DFT results

compound  symmetry  case  theory  remark  result
YPt2Cu  I4/mmm  -  DFT-r2SCAN  -  length of lattice vector a 4.136 angstrom; c-axis lattice parameter 7.916 angstrom
Pb$_3$O$_4$ (red lead)  Pbam  substitutional Ta on the Pb site (site 1 of 2), on 1 of 12 sublattice sites  DFT-r2SCAN  doubtful  length of lattice vector a 6.937 angstrom
C$_6$Ta$_4$TiW  P3m1  substitutional Nb on the Ta site (site 2 of 4), on 1 of 16 sublattice sites  DFT-r2SCAN  doubtful: the cells may differ in a second way, such as a distortion that only some of them made, so their differences needn't come from the stated change  length of lattice vector a 3.131 angstrom; c-axis lattice parameter 15.34 angstrom; volumetric strain based on volume per atom 0.189 %
As$_3$B$_7$P$_2$Sb$_2$  R3m  substitutional Si on the B site (next to 1 As and 3 P), on 1 of 28 sublattice sites  DFT-r2SCAN  -  length of lattice vector a 3.456 angstrom; c-axis lattice parameter 59.08 angstrom; mean dopant–neighbour distance over the 4 closest atoms 2.262 angstrom; volumetric strain based on volume per atom 1.494 %
Hf$_5$S$_4$Se$_4$Te$_2$  Cm  substitutional Sb on the Se site (site 3 of 4), on 1 of 8 sublattice sites  r2SCAN+D3(BJ)  -  length of lattice vector a 32.57 angstrom; cell parameter along the b axis 3.744 angstrom; c-axis lattice parameter 6.290 angstrom; mean dopant–neighbour distance over the 3 closest atoms 2.877 angstrom; volumetric strain based on volume per atom -0.648 %
Ag$_4$As$_3$SbSr$_2$  C222  -  DFT-r2SCAN  -  length of lattice vector a 6.306 angstrom; cell parameter along the b axis 6.350 angstrom; c-axis lattice parameter 11.59 angstrom
Ir$_2$Pd$_3$  R$\bar{3}$m  substitutional Pt on the Pd site (next to 3 Ir and 9 Pd), on 1 of 21 sublattice sites  DFT-r2SCAN  -  length of lattice vector a 2.745 angstrom; c-axis lattice parameter 33.53 angstrom; mean dopant–neighbour distance over the 12 closest atoms 2.752 angstrom; volumetric strain based on volume per atom 0.075 %
pyrochlore indium germanate  -  substitutional Ru on the Ge site, on 1 of 8 sublattice sites  DFT-r2SCAN  -  length of lattice vector a 9.772 angstrom; mean dopant–neighbour distance over the 6 closest atoms 1.966 angstrom; volumetric strain based on volume per atom 1.046 %
TaFeB  P31m  -  DFT-PBEsol  -  length of lattice vector a 5.913 angstrom; c-axis lattice parameter 3.172 angstrom
AuPd$_4$Sc$_5$  P4/mmm  -  DFT-r2SCAN  -  length of lattice vector a 3.287 angstrom; c-axis lattice parameter 16.84 angstrom; density 7.736 g/cm3; average nearest-neighbor distance 2.862 angstrom; minimum atomic pair distance r$_{min}$ 2.854 angstrom
ErPb15S16  Im-3m  -  DFT-PBEsol  -  length of lattice vector a 11.78 angstrom
KNaCd2Sb2  P-3m1  Sr substituting for K, 1 in 4  DFT-r2SCAN  -  length of lattice vector a 4.920 angstrom; c-axis lattice parameter 8.353 angstrom; mean dopant–neighbour distance over the 6 closest atoms 3.548 angstrom; volumetric strain based on volume per atom -3.538 %
Sc2Cu2Zn  P4/mbm  -  DFT-r2SCAN  -  length of lattice vector a 7.024 angstrom; c-axis lattice parameter 3.422 angstrom; density 5.556 g/cm3; average nearest-neighbor distance 2.600 angstrom; minimum atomic pair distance r$_{min}$ 2.479 angstrom
B2 iron monoaluminide  -  substitutional Hg on the Al site, 25% Hg substitution  DFT-r2SCAN  doubtful: the cells may be in different spin or electronic states, so their differences needn't come from the stated change  length of lattice vector a 3.012 angstrom; mean dopant–neighbour distance over the 8 closest atoms 2.608 angstrom; volumetric strain based on volume per atom 18.13 %
MgRh$_2$Si$_2$Zn$_3$  P3m1  -  DFT-r2SCAN  -  length of lattice vector a 4.062 angstrom; c-axis lattice parameter 8.352 angstrom
AgPd$_{12}$Sn$_3$  P4/mmm  -  DFT-r2SCAN  -  length of lattice vector a 4.007 angstrom; c-axis lattice parameter 15.84 angstrom